First-principles data

compound; space group; case; functional; result
AlBP2; P3m1, #156; +0.5% uniaxial strain parallel to [1-100]; MS1; "E_strained − E_unstrained 0.229 meV/atom; axial stress under uniaxial loading (tensile positive) 0.970 GPa"
Al2NP; R3m, #160; (0001)-plane biaxial strain: -3.6%; rev-vdW-DF2; "E_strained − E_unstrained 27.70 meV/atom; mean in-plane stress (negative in compression) -8.511 GPa"
ZrSn2S4Se2; Cm, #8; (010)-plane biaxial strain: +0.75%; rVV10; "E_strained − E_unstrained 0.583 meV/atom; mean in-plane stress (negative in compression) 0.497 GPa"
ordered Mg0.5Zn0.5Te; P-4m2, #115; +1.2% uniaxial strain parallel to [001]; PET-MAD-S 1.6 (machine-learned potential); "E_strained − E_unstrained 0.514 meV/atom; axial stress under uniaxial loading (tensile positive) 0.439 GPa"
2H-Ge; -; -1% uniaxial strain parallel to [1-100]; GFN1-xTB (tight binding); "E_strained − E_unstrained 0.691 meV/atom; axial stress under uniaxial loading (tensile positive) -0.932 GPa"
ordered Sn2.5Ge0.5Si2C; Cm, #8; (001)-plane biaxial strain: -2%; HSE; "E_strained − E_unstrained 11.15 meV/atom; mean in-plane stress (negative in compression) -4.232 GPa"
InAl2P2As; P3m1, #156; (10-10)-plane biaxial strain: +1.5%; r²SCAN; "E_strained − E_unstrained 4.906 meV/atom; mean in-plane stress (negative in compression) 2.269 GPa"
Bi2GeO5; Cmc21; -0.75% biaxial strain in the (100) plane; PET-OMAD-S (machine-learned potential); "E_strained − E_unstrained 0.453 meV/atom; mean in-plane stress (negative in compression) -0.722 GPa"
GeSi10C; P3m1, #156; (0001)-plane biaxial strain: -1%; r²SCAN; "E_strained − E_unstrained 2.699 meV/atom; mean in-plane stress (negative in compression) -2.339 GPa"
In2Al2N3P; Cm, #8; +1% uniaxial strain parallel to [001]; PET-OMat-S+D3(BJ) (machine-learned potential); "E_strained − E_unstrained 0.689 meV/atom; axial stress under uniaxial loading (tensile positive) 1.520 GPa"
chalcostibite CuSbS2; Pnma; -0.8% biaxial strain in the (001) plane; r²SCAN; "E_strained − E_unstrained 0.901 meV/atom; mean in-plane stress (negative in compression) -0.869 GPa"
ordered PbS0.5Se0.25Te0.25; P4mm, #99; +4.5% strain along the [100] axis, no transverse cell relaxation; GGA-PBEsol; "E_strained − E_unstrained 14.72 meV/atom; axial stress under uniaxial loading (tensile positive) 3.519 GPa"
HfPtSi; F-43m; +2% uniaxial strain along [001]; LDA; "E_strained − E_unstrained 3.181 meV/atom; axial stress under uniaxial loading (tensile positive) 2.835 GPa"
rhombohedral LaAlO3; R-3c, #167; -0.8% uniaxial strain parallel to [0001]; GGA-PBEsol; "E_strained − E_unstrained 0.805 meV/atom; axial stress under uniaxial loading (tensile positive) -2.998 GPa"
MgHfN2; R-3m, #166; -1% uniaxial strain parallel to [0001]; GGA-PBEsol; "E_strained − E_unstrained 1.332 meV/atom; axial stress under uniaxial loading (tensile positive) -3.488 GPa"
PbNb2O6; C2/m, #12; +3% (001) biaxial strain, out-of-plane dimension fixed; r²SCAN; "E_strained − E_unstrained 20.89 meV/atom; mean in-plane stress (negative in compression) 7.082 GPa"